{"compound": "amorphous InGaZnO4 cooled from the melt at 3 K/ps", "system": "H atom (neighbours Ga at 1.52 Å (which has 3 O), Zn at 2.18 Å (4 O); nearest O at 2.04 and 2.60 Å) at an O vacancy holding one H (charge -1; as H on metal; the missing O was bonded to 1 In, 1 Ga and 2 Zn; nearest metals Ga at 1.2 Å, Ga at 1.7 Å, Ga at 2.8 Å, Zn at 3.0 Å and In at 3.3 Å)", "method": "r2SCAN", "remark": "such values missed their lab check, which had only other elements; a learned potential made the glass; it may ionize in a larger cell; metals trap two of the electrons, and in HSE06 such forms are almost never as stable as charge +1", "electric quadrupole coupling constant C_Q of the ²H nucleus [MHz]": 0.079, "asymmetry parameter η of the electric field gradient tensor": 0.12}